DFT results

Compound, Space group, System, Method, Remark, Result
GeO, -, sheet, HSE06 hybrid DFT, -, theoretical bandgap energy 3.32 eV
CuGaAsCl, I2_12_12_1, -, GGA-PBE, -, cell volume per atom 23.2 Å³/atom
ScIn3B3, R3m, -, GGA-PBEsol, -, ΔH_f 0.48 eV/atom
PtCoSi4, R-3m, -, PET-OMat-S (machine-learned potential), without LO-TO splitting, highest-frequency Γ mode without LO–TO splitting 376 1/cm
rutile-type CaBr2, P42/mnm, -, GW (G0W0 from PBE), -, theoretical E_g (direct) 6.619 eV
Ca3BiCl3, Pm-3m, -, AM05, without LO-TO splitting, highest-frequency Γ mode without LO–TO splitting 251 1/cm
SrY2Ta2O9, I4/mmm, at 4 gigapascals, GGA-PBEsol, -, effective mass of electrons 0.41 m_0
Ir4GeSi3, Pm, -, PET-OMat-S (machine-learned potential), -, polycrystalline shear modulus in the Voigt-Reuss-Hill approximation 78.73 GPa; VRH Young's modulus 208.5 GPa
TiSi2C3, P3m1, -, GGA-PBE, -, theoretical bandgap energy 1.20 eV
Mo6Co7, R-3m, "+1.6% biaxial strain in the (0001) plane, other dimensions held", EAM (force field), -, energy difference ΔE with respect to the unstrained lattice 9.815 meV/atom; avg. in-plane stress (+ = tension) 7.053 GPa
MgMnGa2As2, Pnma, -, GGA-PBE, -, lattice constant a 15.23 Å; b-axis length 3.495 Å; cell parameter along the c axis 8.280 Å
Y2TeO6, R-3, at the lattice parameters of La2TeO6, GGA-PBEsol, -, effective mass of electrons 0.65 m_0